Crystal; Case; Method; Remark; Result
bond-breaking step IrH(PF3)4* → Ir(PF3)4* + H* on nitrogen-precovered iridium (111), 3.7 N nm⁻²; 1.61 nm² cell; RPBE//rev-vdW-DF2; "an adsorbed state may be short-lived; the barrier may be too low, as DFT didn't follow the whole path"; activation barrier for the back reaction starting from separately adsorbed products 0.67 eV
the reaction SiH2Cl2* → SiH2Cl* + Cl* on Si-terminated IrSi(011) (axes b < a < c) precovered with 5.1 F per nm²; 1.57 nm² cell; r2SCAN+rVV10//rev-vdW-DF2; "the same calculation in rev-vdW-DF2 missed its lab check on clean surfaces' barriers; only an estimate, as no saddle converged"; activation barrier for the back reaction starting from separately adsorbed products 1.18 eV
SiH2Cl2* → SiH2Cl* + Cl* on Co/Si-terminated CoSi(100) with 1.3 iPr-amd per nm²; 1.56 nm² cell, iPr-amd: N,N'-diisopropylacetamidinate; RPBE//rev-vdW-DF2; the barrier may be too high, as the path starts above the reactants' lowest state; "activation barrier for the back reaction starting from separately adsorbed products 1.08 eV; apparent activation energy relative to the gas-phase reactant 0.44 eV"
the reaction CoCl2* → CoCl* + Cl* on Al/Co-terminated CoAl(110) precovered with 5.5 C2H5 per nm²; 0.91 nm² cell; RPBE//rev-vdW-DF2; "the program warned about an electronic state; the layer rearranges into a higher form than its reference, and a lower one may exist; the saddle has no imaginary mode on a rigid slab; the search may have missed a lower arrangement of the layer; the top lies below the separated reactants or products"; activation barrier for the back reaction starting from separately adsorbed products 0.83 eV
reaction of adsorbed SiH4 with adsorbed F to give adsorbed SiH3 and adsorbed HF on Mo(321) pre-covered with 10.8 F atoms per nm²; 1.11 nm² cell; optB88-vdW//rev-vdW-DF2; "the same calculation in rev-vdW-DF2 missed its lab check on clean surfaces' barriers; the layer rearranges into a higher form than its reference, and a lower one may exist"; activation barrier for the back reaction starting from separately adsorbed products 1.04 eV
SiH3Cl(ads) → SiH3(ads) + Cl(ads) on Si-terminated NbSi2(10-12), N(CH3)2-precovered at 3.9 nm⁻²; 1.53 nm² cell; rev-vdW-DF2; "this method missed its lab check on clean surfaces' barriers; the surface itself rearranges; the layer rearranges into a higher form than its reference, and a lower one may exist; only an estimate, as no saddle converged"; activation barrier for the back reaction starting from separately adsorbed products 0.96 eV
cleavage of Si2H6* to 2 SiH3* on Si-terminated tetragonal MoSi2(112) at 16.9 nm⁻² F precoverage; 1.24 nm² cell; rev-vdW-DF2; "this method missed its lab check on clean surfaces' barriers; the surface itself rearranges; the layer rearranges into a higher form than its reference, and a lower one may exist; the layer has a lower arrangement that the search missed; may include a further rebuilding of the surface; only an estimate, as no saddle converged"; activation barrier for the back reaction starting from separately adsorbed products 2.88 eV
SiH4* → SiH3* + H* step on Ni/Si-terminated NiSi(111) carrying 1.9 preadsorbed N,N'-dimethylacetamidinate (Me-amd) ligands per nm²; 1.54 nm² cell, Me-amd: N,N'-dimethylacetamidinate; optB88-vdW//rev-vdW-DF2; "the same calculation in rev-vdW-DF2 missed its lab check on clean surfaces' barriers; the layer rearranges into a higher form than its reference, and a lower one may exist; the search may have missed a lower arrangement of the layer"; activation barrier for the back reaction starting from separately adsorbed products 1.44 eV
reaction Si2H6* → 2 SiH3* on Ru/Si-terminated CsCl-type RuSi(110) precovered with 3.1 PF3 per nm²; 0.97 nm² cell; RPBE//rev-vdW-DF2; the barrier may be too low, as DFT didn't follow the whole path; "activation barrier for the back reaction starting from separately adsorbed products 1.45 eV; apparent activation energy relative to the gas-phase reactant 0.32 eV; change in apparent activation energy relative to the clean surface, both measured from the gas phase 1.16 eV"
splitting of AlH(CH3)2* into AlH(CH3)* and CH3* on the aluminum-terminated (100) face of RuAl already carrying 22.3 adsorbed ruthenium atoms per square nanometer; 1.07 nm² cell; optB88-vdW//rev-vdW-DF2; "the same calculation in rev-vdW-DF2 missed its lab check on clean surfaces' barriers; a bond is so stretched that an adsorbate may be little more than its pieces; the program warned about an electronic state; the surface itself rearranges; the layer rearranges into a lower form than its reference; the layer has a lower arrangement that the search missed; the layer is metastable; further bonds break past the saddle"; activation barrier for the back reaction starting from separately adsorbed products 0.63 eV
the reaction CH3CH2I* → CH2CH2I* + H* on Rh(111) precovered with 1.3 hfac per nm²; 1.57 nm² cell, hfac: hexafluoroacetylacetonate; rev-vdW-DF2; "this method missed its lab check on clean surfaces' barriers; an adsorbed state may be short-lived; further bonds break past the saddle"; activation barrier for the back reaction starting from separately adsorbed products 0.60 eV
reaction Si2H6* → 2 SiH3* on Ni-terminated δ-Ni2Si(100) (axes b < a < c) precovered with 2.9 PF3 per nm²; 1.05 nm² cell; RPBE//rev-vdW-DF2; "the layer rearranges into a higher form than its reference, and a lower one may exist; the barrier may be too high, as the path starts above the reactants' lowest state; the saddle has no imaginary mode on a rigid slab; the barrier may be too low, as DFT didn't follow the whole path; an earlier saddle may be higher"; activation barrier for the back reaction starting from separately adsorbed products 1.46 eV
NH2(ads) → NH(ads) + H(ads) on Ru(10-15) with a preadsorbed NH density of 8.9 nm⁻²; 1.35 nm² cell; RPBE//rev-vdW-DF2; the layer rearranges into a higher form than its reference, and a lower one may exist; activation barrier for the back reaction starting from separately adsorbed products 0.68 eV
AlH(CH3)2(ads) → Al(CH3)2(ads) + H(ads) on Al-terminated Al3Ta(110), N(CH3)2-precovered at 3.6 nm⁻²; 1.4 nm² cell; optB88-vdW//rev-vdW-DF2; "the same calculation in rev-vdW-DF2 missed its lab check on clean surfaces' barriers; the layer rearranges into a higher form than its reference, and a lower one may exist"; activation barrier for the back reaction starting from separately adsorbed products 0.74 eV
SiH3Cl* → SiH3* + Cl* elementary reaction on Si-terminated PtSi ((011) facet, axes b < a < c) with an F precoverage of 5.1 per nm²; 1.58 nm² cell; rev-vdW-DF2; "this method missed its lab check on clean surfaces' barriers; the surface itself rearranges; the layer rearranges into a higher form than its reference, and a lower one may exist"; activation barrier for the back reaction starting from separately adsorbed products 1.24 eV
the reaction SiH2Cl2* → SiH2Cl* + Cl* on Si-terminated CoSi2(111) precovered with 1.8 PF3 per nm²; 1.12 nm² cell; RPBE//rev-vdW-DF2; -; "activation barrier for the back reaction starting from separately adsorbed products 1.24 eV; apparent activation energy relative to the gas-phase reactant 1.13 eV"
the reaction MoCl* → Mo* + Cl* on Si-terminated Mo3Si(110) precovered with 5.9 O per nm²; 1.35 nm² cell; RPBE//rev-vdW-DF2; "the layer rearranges into a higher form than its reference, and a lower one may exist; the barrier may be too high, as the path starts above the reactants' lowest state"; activation barrier for the back reaction starting from separately adsorbed products 0.33 eV
cleavage of AlH(CH3)2* into Al(CH3)2* and H* on the (110) face of Al/Ni-terminated NiAl predosed with 2.4 acac per square nanometre; 1.64 nm² cell, acac: acetylacetonate; optB88-vdW//rev-vdW-DF2; "the same calculation in rev-vdW-DF2 missed its lab check on clean surfaces' barriers; the layer rearranges into a lower form than its reference"; activation barrier for the back reaction starting from separately adsorbed products 0.56 eV
SiH3Cl(ads) → SiH3(ads) + Cl(ads) on Si-terminated NiSi2(111), CH2CHCH2-precovered at 5.2 nm⁻²; 1.15 nm² cell; RPBE//rev-vdW-DF2; "the surface itself rearranges; the layer has a lower arrangement that the search missed; the layer rearranges into a higher form than its reference, and a lower one may exist; the search may have missed a lower arrangement of the layer; only an estimate, as no saddle converged"; activation barrier for the back reaction starting from separately adsorbed products 2.45 eV
the reaction H2* → 2 H* on Si-terminated tetragonal WSi2(112) precovered with 9.6 H per nm²; 1.24 nm² cell; rev-vdW-DF2; "this method missed its lab check on clean surfaces' barriers; the layer rearranges into a higher form than its reference, and a lower one may exist"; activation barrier for the back reaction starting from separately adsorbed products 1.27 eV
AlH(CH3)2* ⟶ AlH(CH3)* + CH3* on Al/Sc-terminated Al3Sc(111) with an Cl areal density of 8.6 atoms per nm²; 1.16 nm² cell; optB88-vdW//rev-vdW-DF2; "the same calculation in rev-vdW-DF2 missed its lab check on clean surfaces' barriers; an adsorbed state may be short-lived"; activation barrier for the back reaction starting from separately adsorbed products 1.26 eV
the reaction SiH4* → SiH3* + H* on Si-terminated TaSi2(10-12) precovered with 3.9 N(CH3)2 per nm²; 1.53 nm² cell; rev-vdW-DF2; "this method missed its lab check on clean surfaces' barriers; the surface itself rearranges; the layer rearranges into a higher form than its reference, and a lower one may exist"; activation barrier for the back reaction starting from separately adsorbed products 0.60 eV
the reaction H2O* + O* → 2 OH* on Al/Rh-terminated RhAl(110) precovered with 6.9 Al(CH3) per nm²; 1.01 nm² cell; rev-vdW-DF2; "this method missed its lab check on clean surfaces' barriers; the surface itself rearranges; the layer rearranges into a higher form than its reference, and a lower one may exist; an adsorbed state may be short-lived"; activation barrier for the back reaction starting from separately adsorbed products 1.18 eV